Relaxed structures from a DFT study of Ta(CH3OH)(CH3O)4(NH2) adsorbed on N-terminated ε-TaN(10-11)

They can include metastable forms and reference structures, such as a clean host or a free molecule. Learned potentials proposed many of the starting structures, and made any amorphous part.

A slab (C5H18N85O5Ta85), relaxed in rev-vdW-DF2 with the first 98 atoms held:
198
Lattice="14.9646 0 0 -5.2147 13.088 0 0 0 27.5" pbc="T T F"
N 11.251 1.442 6
N 1.955 3.312 6
N 7.623 5.182 6
N -1.673 7.051 6
N 3.996 8.921 6
N 9.664 10.791 6
N 0.368 12.661 6
Ta 7.607 0.112 6.553
Ta 13.276 1.981 6.553
Ta 3.98 3.851 6.553
Ta 9.648 5.721 6.553
Ta 0.352 7.59 6.553
Ta 6.02 9.46 6.553
Ta -3.276 11.33 6.553
N 3.023 0.073 6.961
Ta 1.599 1.541 6.961
N 8.692 1.943 6.961
Ta 7.267 3.411 6.961
N -0.604 3.812 6.961
Ta -2.029 5.281 6.961
N 5.064 5.682 6.961
Ta 3.64 7.15 6.961
N 10.732 7.552 6.961
Ta 9.308 9.02 6.961
N 1.436 9.422 6.961
Ta 0.012 10.89 6.961
N 7.105 11.291 6.961
Ta 5.68 12.76 6.961
Ta 4.886 1.101 7.369
Ta 10.555 2.971 7.369
Ta 1.259 4.841 7.369
Ta 6.927 6.711 7.369
Ta -2.369 8.58 7.369
Ta 3.3 10.45 7.369
Ta 8.968 12.32 7.369
N -0.182 1.239 7.922
N 5.487 3.109 7.922
N 11.155 4.979 7.922
N 1.859 6.848 7.922
N 7.527 8.718 7.922
N -1.769 10.588 7.922
N 3.9 12.457 7.922
N 6.716 0.673 8.447
N 12.385 2.542 8.447
N 3.089 4.412 8.447
N 8.757 6.282 8.447
N -0.539 8.151 8.447
N 5.129 10.021 8.447
N -4.167 11.891 8.447
Ta 8.741 1.212 9
Ta -0.555 3.081 9
Ta 5.113 4.951 9
Ta 10.782 6.821 9
Ta 1.486 8.69 9
Ta 7.154 10.56 9
Ta -2.142 12.43 9
Ta 12.029 0.772 9.408
N 4.157 1.173 9.408
Ta 2.733 2.641 9.408
N 9.826 3.043 9.408
Ta 8.401 4.511 9.408
N 0.529 4.912 9.408
Ta -0.895 6.381 9.408
N 6.198 6.782 9.408
Ta 4.773 8.251 9.408
N -3.098 8.652 9.408
Ta 10.442 10.12 9.408
N 2.57 10.521 9.408
Ta 1.146 11.99 9.408
N 8.239 12.391 9.408
Ta 0.352 0.332 9.816
Ta 6.02 2.201 9.816
Ta 11.689 4.071 9.816
Ta 2.393 5.941 9.816
Ta 8.061 7.811 9.816
Ta -1.235 9.68 9.816
Ta 4.433 11.55 9.816
N 10.248 0.469 10.369
N 0.952 2.339 10.369
N 6.62 4.209 10.369
N 12.289 6.078 10.369
N 2.993 7.948 10.369
N 8.661 9.818 10.369
N -0.635 11.688 10.369
N 7.85 1.772 10.894
N -1.446 3.642 10.894
N 4.223 5.512 10.894
N 9.891 7.382 10.894
N 0.595 9.251 10.894
N 6.263 11.121 10.894
N -3.033 12.991 10.894
Ta 4.206 0.442 11.447
Ta 9.875 2.312 11.447
Ta 0.579 4.181 11.447
Ta 6.247 6.051 11.447
Ta -3.049 7.921 11.447
Ta 2.619 9.79 11.447
Ta 8.288 11.66 11.447
Ta 7.505 0.001 11.837
Ta 3.882 3.737 11.849
N 10.954 4.144 11.828
N 14.586 0.403 11.857
Ta 13.171 1.874 11.859
N 5.302 2.274 11.857
Ta 9.539 5.606 11.853
N 1.665 6.003 11.857
Ta 0.253 7.474 11.852
N 7.339 7.874 11.857
Ta 5.924 9.345 11.853
N -1.96 9.742 11.858
Ta -3.37 11.216 11.853
N 3.704 11.62 11.855
Ta 1.486 1.434 12.267
Ta 7.165 3.319 12.289
Ta 12.826 5.163 12.27
Ta 3.528 7.035 12.267
Ta 9.197 8.917 12.261
Ta -0.1 10.777 12.265
Ta 5.574 12.652 12.26
N 11.386 1.565 12.793
N 2.095 3.443 12.789
N 7.752 5.314 12.81
N -1.534 7.184 12.795
N 4.135 9.049 12.793
N 9.807 10.933 12.793
N 0.513 12.794 12.787
N 3.309 0.966 13.339
N -0.324 4.682 13.345
N 5.35 6.561 13.344
N 11.015 8.457 13.323
N 1.718 10.308 13.331
N 8.963 2.794 13.377
N 7.395 12.189 13.362
Ta 5.402 1.611 13.938
Ta 11.02 3.439 13.876
Ta 1.742 5.34 13.933
Ta 7.445 7.2 13.919
Ta -1.876 9.088 13.935
Ta 3.784 10.95 13.923
Ta 9.471 12.835 13.933
Ta 10.619 6.662 14.236
N 0.747 1.576 14.328
Ta -0.78 2.907 14.309
N 6.435 3.442 14.327
Ta 4.92 4.76 14.266
N 12.105 5.288 14.33
N 2.807 7.158 14.322
Ta 1.313 8.512 14.267
N 8.479 9.032 14.313
Ta 6.971 10.372 14.261
N -0.825 10.903 14.325
Ta -2.319 12.258 14.27
N 4.856 12.732 14.278
Ta 8.641 1.042 14.46
Ta 2.647 2.611 14.592
Ta -0.943 6.356 14.594
Ta 4.702 8.214 14.592
Ta 10.369 10.096 14.592
Ta 1.059 11.963 14.59
Ta 11.92 0.689 14.666
Ta 8.417 4.421 14.731
N 8.89 6.327 15.12
N 6.74 0.678 15.163
N 12.372 2.647 15.233
N 3.169 4.432 15.164
N -0.439 8.179 15.159
N 5.219 10.038 15.153
N -4.076 11.925 15.155
H 11.783 5.032 16.119
O 9.003 1.297 16.493
O 11.507 0.612 16.654
Ta 10.779 2.649 16.815
N 8.728 3.899 16.753
H -0.687 2.88 16.924
O 11.299 4.851 16.978
H 5.03 12.11 17.15
H 8.08 3.325 17.297
H 8.903 4.743 17.308
H 13.817 1.203 17.373
H 2.754 12.834 17.416
H 6.772 11.876 17.481
C 5.946 12.604 17.504
C 8.163 0.82 17.56
H 7.194 1.343 17.551
C 13.754 2.258 17.703
O 12.447 2.68 17.904
H 12.03 6.548 17.916
C 12.004 5.46 18.083
H -1.947 5.048 18.176
H 8.672 0.992 18.513
H 5.81 12.978 18.53
H -0.634 2.376 18.639
O 10.035 2.684 18.656
H 11.439 5.232 18.993
H 11.643 2.323 19.93
C 10.548 2.454 19.943
H 10.084 1.55 20.381
H 10.297 3.304 20.605

A slab (C5H18N85O5Ta85), relaxed in rev-vdW-DF2 with the first 98 atoms held:
198
Lattice="14.9646 0 0 -5.2147 13.088 0 0 0 27.5" pbc="T T F"
N 11.251 1.442 6
N 1.955 3.312 6
N 7.623 5.182 6
N -1.673 7.051 6
N 3.996 8.921 6
N 9.664 10.791 6
N 0.368 12.661 6
Ta 7.607 0.112 6.553
Ta 13.276 1.981 6.553
Ta 3.98 3.851 6.553
Ta 9.648 5.721 6.553
Ta 0.352 7.59 6.553
Ta 6.02 9.46 6.553
Ta -3.276 11.33 6.553
N 3.023 0.073 6.961
Ta 1.599 1.541 6.961
N 8.692 1.943 6.961
Ta 7.267 3.411 6.961
N -0.604 3.812 6.961
Ta -2.029 5.281 6.961
N 5.064 5.682 6.961
Ta 3.64 7.15 6.961
N 10.732 7.552 6.961
Ta 9.308 9.02 6.961
N 1.436 9.422 6.961
Ta 0.012 10.89 6.961
N 7.105 11.291 6.961
Ta 5.68 12.76 6.961
Ta 4.886 1.101 7.369
Ta 10.555 2.971 7.369
Ta 1.259 4.841 7.369
Ta 6.927 6.711 7.369
Ta -2.369 8.58 7.369
Ta 3.3 10.45 7.369
Ta 8.968 12.32 7.369
N -0.182 1.239 7.922
N 5.487 3.109 7.922
N 11.155 4.979 7.922
N 1.859 6.848 7.922
N 7.527 8.718 7.922
N -1.769 10.588 7.922
N 3.9 12.457 7.922
N 6.716 0.673 8.447
N 12.385 2.542 8.447
N 3.089 4.412 8.447
N 8.757 6.282 8.447
N -0.539 8.151 8.447
N 5.129 10.021 8.447
N -4.167 11.891 8.447
Ta 8.741 1.212 9
Ta -0.555 3.081 9
Ta 5.113 4.951 9
Ta 10.782 6.821 9
Ta 1.486 8.69 9
Ta 7.154 10.56 9
Ta -2.142 12.43 9
Ta 12.029 0.772 9.408
N 4.157 1.173 9.408
Ta 2.733 2.641 9.408
N 9.826 3.043 9.408
Ta 8.401 4.511 9.408
N 0.529 4.912 9.408
Ta -0.895 6.381 9.408
N 6.198 6.782 9.408
Ta 4.773 8.251 9.408
N -3.098 8.652 9.408
Ta 10.442 10.12 9.408
N 2.57 10.521 9.408
Ta 1.146 11.99 9.408
N 8.239 12.391 9.408
Ta 0.352 0.332 9.816
Ta 6.02 2.201 9.816
Ta 11.689 4.071 9.816
Ta 2.393 5.941 9.816
Ta 8.061 7.811 9.816
Ta -1.235 9.68 9.816
Ta 4.433 11.55 9.816
N 10.248 0.469 10.369
N 0.952 2.339 10.369
N 6.62 4.209 10.369
N 12.289 6.078 10.369
N 2.993 7.948 10.369
N 8.661 9.818 10.369
N -0.635 11.688 10.369
N 7.85 1.772 10.894
N -1.446 3.642 10.894
N 4.223 5.512 10.894
N 9.891 7.382 10.894
N 0.595 9.251 10.894
N 6.263 11.121 10.894
N -3.033 12.991 10.894
Ta 4.206 0.442 11.447
Ta 9.875 2.312 11.447
Ta 0.579 4.181 11.447
Ta 6.247 6.051 11.447
Ta -3.049 7.921 11.447
Ta 2.619 9.79 11.447
Ta 8.288 11.66 11.447
Ta 13.169 1.868 11.834
Ta 9.549 5.607 11.848
N 1.658 6.013 11.828
N 14.586 0.401 11.856
N 5.289 2.273 11.858
Ta 3.87 3.743 11.863
N 10.969 4.144 11.858
Ta 0.244 7.476 11.853
N 7.333 7.874 11.858
Ta 5.922 9.344 11.851
N -1.957 9.744 11.858
Ta -3.372 11.214 11.854
N 3.708 11.611 11.858
Ta 2.298 13.085 11.853
Ta 1.49 1.437 12.266
Ta 7.154 3.304 12.266
Ta 12.83 5.188 12.285
Ta 3.529 7.033 12.26
Ta 9.196 8.905 12.268
Ta -0.098 10.784 12.263
Ta 5.567 12.646 12.267
N 11.392 1.574 12.789
N 2.087 3.439 12.798
N 7.763 5.315 12.788
N -1.539 7.181 12.817
N 4.137 9.053 12.794
N 9.803 10.918 12.794
N 0.51 12.803 12.794
N 8.974 2.835 13.339
N 5.346 6.553 13.345
N 11.019 8.433 13.344
N 1.719 10.32 13.329
N 7.385 12.176 13.335
N 3.311 0.969 13.36
N -0.333 4.666 13.364
Ta 5.38 1.624 13.937
Ta 11.065 3.48 13.941
Ta 1.724 5.322 13.879
Ta 7.41 7.209 13.932
Ta -1.846 9.069 13.924
Ta 3.791 10.955 13.937
Ta 9.453 12.82 13.924
Ta 1.341 8.518 14.246
Ta 8.562 1.039 14.27
N 0.778 1.517 14.298
N 6.403 3.463 14.322
Ta 4.866 4.777 14.291
N 12.098 5.311 14.321
Ta 10.589 6.632 14.264
N 2.814 7.147 14.293
N 8.471 9.029 14.323
Ta 6.971 10.378 14.27
N -0.816 10.903 14.314
Ta -2.326 12.24 14.26
N 4.844 12.772 14.327
Ta -0.673 2.91 14.414
Ta 11.941 0.747 14.594
Ta 8.313 4.484 14.591
Ta 4.692 8.213 14.596
Ta 10.37 10.082 14.592
Ta 1.072 11.969 14.59
Ta 2.641 2.558 14.663
Ta -0.869 6.296 14.722
N -0.401 8.199 15.13
N 6.805 0.713 15.155
N 12.403 2.552 15.177
N 8.84 6.303 15.165
N 5.217 10.038 15.158
N -4.078 11.908 15.156
N 3.062 4.522 15.279
N -0.251 3.093 16.531
O -0.692 5.61 16.607
O 2.316 2.497 16.697
Ta 1.403 4.546 16.803
H 0.003 2.166 16.886
H 1.364 0.666 17.086
H -1.088 3.348 17.061
H 4.646 5.866 17.227
H 12.337 5.21 17.276
O 1.85 6.34 17.331
H 3.874 3.602 17.437
H 0.569 7.965 17.402
C 2.052 1.384 17.563
C -1.695 5.681 17.633
H 3.001 0.862 17.76
H -1.896 6.736 17.877
O 3.475 4.298 17.998
C 1.236 7.38 18.058
C 4.416 5.37 18.186
H 1.625 1.76 18.505
H -1.324 5.156 18.525
H 2.015 8.05 18.46
H 5.338 4.968 18.631
O 0.771 4.178 18.654
H 3.955 6.091 18.868
H 0.639 6.985 18.898
C 1.345 4.47 19.906
H 1.957 5.39 19.892
H 1.996 3.644 20.244
H 0.542 4.602 20.652

A slab (C5H18N85O5Ta85), relaxed in rev-vdW-DF2 with the first 98 atoms held:
198
Lattice="14.9646 0 0 -5.2147 13.088 0 0 0 27.5" pbc="T T F"
N 11.251 1.442 6
N 1.955 3.312 6
N 7.623 5.182 6
N -1.673 7.051 6
N 3.996 8.921 6
N 9.664 10.791 6
N 0.368 12.661 6
Ta 7.607 0.112 6.553
Ta 13.276 1.981 6.553
Ta 3.98 3.851 6.553
Ta 9.648 5.721 6.553
Ta 0.352 7.59 6.553
Ta 6.02 9.46 6.553
Ta -3.276 11.33 6.553
N 3.023 0.073 6.961
Ta 1.599 1.541 6.961
N 8.692 1.943 6.961
Ta 7.267 3.411 6.961
N -0.604 3.812 6.961
Ta -2.029 5.281 6.961
N 5.064 5.682 6.961
Ta 3.64 7.15 6.961
N 10.732 7.552 6.961
Ta 9.308 9.02 6.961
N 1.436 9.422 6.961
Ta 0.012 10.89 6.961
N 7.105 11.291 6.961
Ta 5.68 12.76 6.961
Ta 4.886 1.101 7.369
Ta 10.555 2.971 7.369
Ta 1.259 4.841 7.369
Ta 6.927 6.711 7.369
Ta -2.369 8.58 7.369
Ta 3.3 10.45 7.369
Ta 8.968 12.32 7.369
N -0.182 1.239 7.922
N 5.487 3.109 7.922
N 11.155 4.979 7.922
N 1.859 6.848 7.922
N 7.527 8.718 7.922
N -1.769 10.588 7.922
N 3.9 12.457 7.922
N 6.716 0.673 8.447
N 12.385 2.542 8.447
N 3.089 4.412 8.447
N 8.757 6.282 8.447
N -0.539 8.151 8.447
N 5.129 10.021 8.447
N -4.167 11.891 8.447
Ta 8.741 1.212 9
Ta -0.555 3.081 9
Ta 5.113 4.951 9
Ta 10.782 6.821 9
Ta 1.486 8.69 9
Ta 7.154 10.56 9
Ta -2.142 12.43 9
Ta 12.029 0.772 9.408
N 4.157 1.173 9.408
Ta 2.733 2.641 9.408
N 9.826 3.043 9.408
Ta 8.401 4.511 9.408
N 0.529 4.912 9.408
Ta -0.895 6.381 9.408
N 6.198 6.782 9.408
Ta 4.773 8.251 9.408
N -3.098 8.652 9.408
Ta 10.442 10.12 9.408
N 2.57 10.521 9.408
Ta 1.146 11.99 9.408
N 8.239 12.391 9.408
Ta 0.352 0.332 9.816
Ta 6.02 2.201 9.816
Ta 11.689 4.071 9.816
Ta 2.393 5.941 9.816
Ta 8.061 7.811 9.816
Ta -1.235 9.68 9.816
Ta 4.433 11.55 9.816
N 10.248 0.469 10.369
N 0.952 2.339 10.369
N 6.62 4.209 10.369
N 12.289 6.078 10.369
N 2.993 7.948 10.369
N 8.661 9.818 10.369
N -0.635 11.688 10.369
N 7.85 1.772 10.894
N -1.446 3.642 10.894
N 4.223 5.512 10.894
N 9.891 7.382 10.894
N 0.595 9.251 10.894
N 6.263 11.121 10.894
N -3.033 12.991 10.894
Ta 4.206 0.442 11.447
Ta 9.875 2.312 11.447
Ta 0.579 4.181 11.447
Ta 6.247 6.051 11.447
Ta -3.049 7.921 11.447
Ta 2.619 9.79 11.447
Ta 8.288 11.66 11.447
Ta 7.506 0 11.837
Ta 3.879 3.737 11.849
N 10.953 4.143 11.829
Ta 9.537 5.606 11.849
N 14.585 0.403 11.858
Ta 13.169 1.874 11.862
N 5.3 2.275 11.855
N 1.666 6.004 11.858
Ta 0.254 7.474 11.851
N 7.341 7.872 11.863
Ta 5.926 9.344 11.856
N -1.96 9.743 11.857
Ta -3.371 11.216 11.853
N 3.705 11.619 11.856
Ta 1.484 1.433 12.267
Ta 7.163 3.318 12.286
Ta 12.827 5.163 12.257
Ta 3.528 7.035 12.269
Ta 9.196 8.915 12.263
Ta -0.101 10.777 12.266
Ta 5.575 12.654 12.263
N 11.385 1.57 12.798
N 2.092 3.444 12.789
N 7.755 5.314 12.814
N -1.531 7.186 12.792
N 4.136 9.048 12.794
N 9.806 10.933 12.794
N 0.513 12.793 12.786
N 3.307 0.965 13.339
N -0.326 4.685 13.342
N 5.351 6.561 13.346
N 11.017 8.46 13.32
N 1.717 10.305 13.334
N 8.959 2.791 13.371
N 7.395 12.19 13.364
Ta 5.399 1.611 13.936
Ta 11.016 3.45 13.886
Ta 1.737 5.34 13.934
Ta 7.451 7.194 13.93
Ta -1.878 9.086 13.935
Ta 3.787 10.948 13.923
Ta 9.468 12.837 13.935
Ta 10.637 6.652 14.216
N 0.74 1.58 14.327
Ta -0.789 2.913 14.306
N 6.426 3.44 14.317
Ta 4.915 4.761 14.266
N 12.107 5.283 14.28
N 2.802 7.16 14.323
Ta 1.302 8.508 14.271
N 8.481 9.026 14.32
Ta 6.974 10.372 14.264
N -0.825 10.903 14.326
Ta -2.32 12.257 14.27
N 4.862 12.729 14.283
Ta 8.645 1.04 14.458
Ta 2.643 2.612 14.592
Ta -0.979 6.344 14.597
Ta 4.704 8.211 14.593
Ta 10.369 10.097 14.592
Ta 1.059 11.964 14.589
Ta 11.921 0.698 14.673
Ta 8.406 4.411 14.72
N 6.739 0.682 15.158
N 12.36 2.656 15.228
N 3.164 4.432 15.165
N 8.928 6.304 15.152
N -0.452 8.171 15.158
N 5.221 10.037 15.153
N -4.077 11.926 15.155
O 9.007 1.214 16.498
O 11.54 0.658 16.686
N 8.598 3.797 16.739
H 10.39 5.524 16.684
Ta 10.707 2.642 16.816
H -2.011 5.317 16.912
H -0.74 3.026 16.952
H 7.949 3.098 17.11
H 5.137 12.085 17.142
O 10.92 4.96 17.297
H 2.812 12.667 17.327
H 8.61 4.548 17.437
C 8.198 0.645 17.544
H 13.768 1.395 17.542
H 6.878 11.954 17.535
C 6.009 12.631 17.527
H 7.217 1.146 17.588
C 12.157 5.619 17.625
H 12.008 6.707 17.596
C 13.681 2.474 17.765
O 12.357 2.886 17.868
H 8.72 0.768 18.498
H 5.812 12.997 18.546
O 9.962 2.522 18.644
H 12.459 5.293 18.625
H -0.753 2.693 18.709
C 10.552 2.581 19.917
H 11.491 2.002 19.972
H 10.79 3.625 20.192
H 9.84 2.184 20.662

A slab (C5H18N85O5Ta85), relaxed in rev-vdW-DF2 with the first 98 atoms held:
198
Lattice="14.9646 0 0 -5.2147 13.088 0 0 0 27.5" pbc="T T F"
N 11.251 1.442 6
N 1.955 3.312 6
N 7.623 5.182 6
N -1.673 7.051 6
N 3.996 8.921 6
N 9.664 10.791 6
N 0.368 12.661 6
Ta 7.607 0.112 6.553
Ta 13.276 1.981 6.553
Ta 3.98 3.851 6.553
Ta 9.648 5.721 6.553
Ta 0.352 7.59 6.553
Ta 6.02 9.46 6.553
Ta -3.276 11.33 6.553
N 3.023 0.073 6.961
Ta 1.599 1.541 6.961
N 8.692 1.943 6.961
Ta 7.267 3.411 6.961
N -0.604 3.812 6.961
Ta -2.029 5.281 6.961
N 5.064 5.682 6.961
Ta 3.64 7.15 6.961
N 10.732 7.552 6.961
Ta 9.308 9.02 6.961
N 1.436 9.422 6.961
Ta 0.012 10.89 6.961
N 7.105 11.291 6.961
Ta 5.68 12.76 6.961
Ta 4.886 1.101 7.369
Ta 10.555 2.971 7.369
Ta 1.259 4.841 7.369
Ta 6.927 6.711 7.369
Ta -2.369 8.58 7.369
Ta 3.3 10.45 7.369
Ta 8.968 12.32 7.369
N -0.182 1.239 7.922
N 5.487 3.109 7.922
N 11.155 4.979 7.922
N 1.859 6.848 7.922
N 7.527 8.718 7.922
N -1.769 10.588 7.922
N 3.9 12.457 7.922
N 6.716 0.673 8.447
N 12.385 2.542 8.447
N 3.089 4.412 8.447
N 8.757 6.282 8.447
N -0.539 8.151 8.447
N 5.129 10.021 8.447
N -4.167 11.891 8.447
Ta 8.741 1.212 9
Ta -0.555 3.081 9
Ta 5.113 4.951 9
Ta 10.782 6.821 9
Ta 1.486 8.69 9
Ta 7.154 10.56 9
Ta -2.142 12.43 9
Ta 12.029 0.772 9.408
N 4.157 1.173 9.408
Ta 2.733 2.641 9.408
N 9.826 3.043 9.408
Ta 8.401 4.511 9.408
N 0.529 4.912 9.408
Ta -0.895 6.381 9.408
N 6.198 6.782 9.408
Ta 4.773 8.251 9.408
N -3.098 8.652 9.408
Ta 10.442 10.12 9.408
N 2.57 10.521 9.408
Ta 1.146 11.99 9.408
N 8.239 12.391 9.408
Ta 0.352 0.332 9.816
Ta 6.02 2.201 9.816
Ta 11.689 4.071 9.816
Ta 2.393 5.941 9.816
Ta 8.061 7.811 9.816
Ta -1.235 9.68 9.816
Ta 4.433 11.55 9.816
N 10.248 0.469 10.369
N 0.952 2.339 10.369
N 6.62 4.209 10.369
N 12.289 6.078 10.369
N 2.993 7.948 10.369
N 8.661 9.818 10.369
N -0.635 11.688 10.369
N 7.85 1.772 10.894
N -1.446 3.642 10.894
N 4.223 5.512 10.894
N 9.891 7.382 10.894
N 0.595 9.251 10.894
N 6.263 11.121 10.894
N -3.033 12.991 10.894
Ta 4.206 0.442 11.447
Ta 9.875 2.312 11.447
Ta 0.579 4.181 11.447
Ta 6.247 6.051 11.447
Ta -3.049 7.921 11.447
Ta 2.619 9.79 11.447
Ta 8.288 11.66 11.447
Ta 0.249 7.481 11.841
Ta -3.381 11.216 11.841
N 3.695 11.62 11.839
N 14.586 0.394 11.857
Ta 13.175 1.865 11.852
N 5.297 2.267 11.852
Ta 3.879 3.735 11.851
N 10.967 4.132 11.859
Ta 9.556 5.604 11.852
N 1.662 6.013 11.857
N 7.334 7.879 11.852
Ta 5.917 9.353 11.863
N -1.957 9.756 11.855
Ta 2.286 13.083 11.853
Ta 1.481 1.429 12.266
Ta 7.158 3.304 12.262
Ta 12.826 5.171 12.271
Ta 3.531 7.046 12.262
Ta 9.2 8.909 12.261
Ta -0.091 10.794 12.278
Ta 5.563 12.639 12.267
N 11.389 1.571 12.796
N 2.09 3.442 12.791
N 7.77 5.318 12.79
N -1.526 7.189 12.795
N 4.133 9.055 12.804
N 9.801 10.921 12.787
N 0.5 12.788 12.817
N 3.301 0.966 13.329
N 8.972 2.831 13.331
N -0.324 4.698 13.337
N 5.356 6.565 13.341
N 11.02 8.441 13.335
N 7.385 12.166 13.34
N 1.707 10.292 13.414
Ta 5.394 1.603 13.921
Ta 11.046 3.477 13.937
Ta 1.74 5.344 13.924
Ta 7.441 7.215 13.921
Ta -1.858 9.087 13.938
Ta 3.772 10.923 13.917
Ta 9.443 12.815 13.934
Ta -2.359 12.26 14.246
Ta 8.568 1.026 14.251
N 0.759 1.55 14.324
Ta -0.74 2.899 14.27
N 6.436 3.432 14.311
Ta 4.923 4.761 14.256
N 12.105 5.297 14.329
Ta 10.61 6.647 14.271
N 2.82 7.124 14.296
N 8.473 9.036 14.319
Ta 6.972 10.38 14.288
N -0.883 10.923 14.258
N 4.848 12.753 14.316
Ta 1.406 8.535 14.459
Ta 11.947 0.734 14.596
Ta 2.656 2.607 14.589
Ta 8.333 4.483 14.591
Ta -0.965 6.37 14.6
Ta 4.716 8.133 14.635
Ta 10.353 10.088 14.59
Ta 1.033 11.938 14.754
N 6.821 0.741 15.126
N 12.471 2.56 15.158
N 3.169 4.43 15.154
N 8.854 6.31 15.157
N -0.49 8.177 15.189
N -4.095 11.909 15.166
N 5.2 10.109 15.272
O 4.372 7.963 16.647
N 1.852 9.01 16.599
O 0.553 11.519 16.584
Ta 3.8 10.024 16.8
H 1.094 9.636 16.907
H -1.474 11.22 16.934
H 3.156 6.314 17.048
H 7.256 10.245 17.043
H 8.951 0.6 17.148
H 1.776 8.155 17.164
H 4.897 6.104 17.372
C 4.057 6.815 17.438
C -0.579 11.676 17.402
H 6.76 8.57 17.451
O 3.307 11.7 17.483
H -0.784 12.747 17.58
C 6.732 9.618 17.803
C 3.26 13.028 17.9
H 7.427 0.265 18.012
O 5.421 10.076 18.007
H -0.411 11.181 18.376
H 3.905 7.126 18.48
H 7.304 9.697 18.743
H 9.014 0.058 18.857
O 3.285 9.355 19.054
H 4.21 9.649 19.268
H 1.32 9.641 19.549
H 2.348 11.087 19.787
C 2.303 9.993 19.886
H 2.449 9.698 20.935
